Task: estimate the r²SCAN+rVV10 result for BaTiO<sub>3</sub> (perovskite, 8 f.u. cell, 4 Ca in place of Ba) (single quasirandom configuration, fully relaxed at zero pressure) (remark: not checked against measurements; the perovskite cell's tilts and polarity may come from its cation order).
Answer: ΔE vs. 0.5 BaTiO<sub>3</sub> (perovskite) + 0.5 CaTiO<sub>3</sub> (perovskite) 168.8 meV per formula unit